Within r2SCAN, AlIn7Ga4As12 (space group P1) (remark: doubtful: it includes the strain energy of another functional's geometry) is found to have a ΔH_mix relative to In2GaAs3 (Cm) and Al2GaAs3 (Cm) of 4.748 meV atom⁻¹. Al5In3Ga4As12 (space group P1) was studied in r2SCAN (remark: doubtful: it includes the strain energy of another functional's geometry), where its ΔH_mix relative to In2GaAs3 (Cm) and Al2GaAs3 (Cm) equals 4.008 meV atom⁻¹.